HfFe2P2 (P21/m) by DFT (r2SCAN) -> largest local spin moment inside an integration sphere 0.79 μB